With r²SCAN+rVV10, we obtain for the 121Sb Mössbauer spectrum of Ba2AgSb2 (C2/m) an average Mössbauer isomer shift (IS) referenced to InSb of 0.92 mm/s.